Compound & Space group & Theory & Calculated density [g/cm3] & Formation energy with respect to competing phases [meV per atom] & Atomisation energy per atom [eV/atom] & D(EF) [per eV per atom] \\
\hline
VFe2B2 & Pmma, orthorhombic & r²SCAN & 6.59 & 35 & 5.75 & 0.34 \\